Computed values

PbReO$_4$F (C2/m, No. 12) by r2SCAN+rVV10 shifted to the HSE06 gap → threshold energy for direct absorption of 1 per micrometer 4.49 eV, calculated absorption threshold measured from the band-gap energy 0.21 eV, threshold energy for direct absorption of 10 per micrometer 4.62 eV, direct-transition absorption coefficient α(589 nm) 0.00 per μm, ideal solar conversion efficiency of a 0.5 micron thick PV cell without phonon-assisted absorption 0.0 %